Simulation summary

Compound; Space group; System; Method; Remark; Result
scandium trialuminide; Pm-3m; Rh dissolved, rich limits set by the pure elements or spontaneous vacancies, ignoring other compounds; optB86b-vdW on r²SCAN geometries; the same calculation in r2SCAN missed its lab check; "equilibrium activation energy for diffusion by the Al vacancy mechanism, relative to its most stable site (Al-rich limit) 3.16 eV; activation energy for Al-vacancy-mediated diffusion at equilibrium under Sc-rich conditions, referenced to the most stable site 2.52 eV"
copper dialuminide; I4/mcm; Mg dissolved, rich limits set by the pure elements or spontaneous vacancies, ignoring other compounds; PBEsol on r²SCAN geometries; "the same calculation in r2SCAN missed its lab check; this route is in doubt"; "activation energy for Al-vacancy-mediated diffusion at equilibrium under Cu-rich conditions, referenced to the most stable site 1.72 eV; equilibrium activation energy for diffusion by the Al vacancy mechanism, relative to its most stable site (Al-rich limit) 1.98 eV"
nickel monoaluminide; Pm-3m; Fe dissolved, rich limits set by the pure elements or spontaneous vacancies, ignoring other compounds; PBEsol on r²SCAN geometries; the same calculation in r2SCAN missed its lab check; "activation energy for Al-vacancy-mediated diffusion at equilibrium under Ni-rich conditions, referenced to the most stable site 3.28 eV; equilibrium activation energy for diffusion by the Al vacancy mechanism, relative to its most stable site (Al-rich limit) 6.19 eV"